Simulation summary

1. C5H6Br2N2 (space group Cmce, No. 64): r²SCAN+rVV10 b-axis electron effective mass 3.7 m₀, electron effective mass along the a axis 9.7 m₀, c-axis electron effective mass 50 m₀
2. CaAgAs (space group P4/nmm): DFT-r2SCAN ab-plane effective electron mass 0.056 m₀, c-axis electron effective mass 0.16 m₀
3. Zr11VO24 (space group P1, No. 1): r²SCAN+U electron effective mass at 13° from the normal to the ac plane 10 m₀
4. Sr2Fe2(PO4)3F2 (space group P-1): r²SCAN+U me* at 5° from b 1.9 m₀, conduction-band effective mass at 7° from the a axis 21 m₀
5. Ac2ScCrO6 (space group P2_1/c, No. 14): r²SCAN+U out-of-plane (⊥ ab) electron effective mass m* 0.72 m₀, b-axis electron effective mass 1.9 m₀, electron effective mass along the a axis 1.9 m₀
6. MgHgS2 (space group R3m): DFT-r2SCAN ab-plane effective electron mass 0.14 m₀, c-axis electron effective mass 0.20 m₀
7. C15H15FN4O2S2 (space group P-1): r²SCAN+rVV10 conduction-band effective mass along the [1−10] axis 2.6 m₀
8. CsSbO3 (space group R-3): r²SCAN+rVV10 ab-plane effective electron mass 0.38 m₀, c-axis electron effective mass 0.71 m₀
9. Na2MnNpS4 (space group P2/m, No. 10): DFT-r2SCAN b-axis electron effective mass 2.3 m₀, electron effective mass along the a axis 8.5 m₀, out-of-plane (⊥ ab) electron effective mass m* 43 m₀
10. Cs2TiTeSe2 (space group Cmcm, No. 63): r²SCAN+rVV10 c-axis electron effective mass 0.33 m₀, b-axis electron effective mass 21 m₀, electron effective mass along the a axis 29 m₀
11. ErHBrCl (space group P-3m1, No. 164): r²SCAN+rVV10 ab-plane effective electron mass 1.4 m₀, c-axis electron effective mass 1.3 m₀
12. YAgTeS (space group R-3m, No. 166): r²SCAN+rVV10 ab-plane effective electron mass 0.73 m₀, c-axis electron effective mass 0.79 m₀
13. Mg4SiTe6 (space group Cc): r²SCAN+rVV10 conduction-band effective mass at 13° from the a axis 0.26 m₀, me* perpendicular to that axis 0.29 m₀
14. Ba3Fe2HfO8 (space group P-3m1): r²SCAN+U ab-plane effective electron mass 5.3 m₀, c-axis electron effective mass 32 m₀
15. Cs2LaPuSe4 (space group P2/m, No. 10): r²SCAN+rVV10 b-axis electron effective mass 3.1 m₀, effective mass mn* for electrons 13° away from [101] 39 m₀
16. BaCa2Sb2 (space group P-3m1, No. 164): r²SCAN+rVV10 ab-plane effective electron mass 0.47 m₀, c-axis electron effective mass 0.95 m₀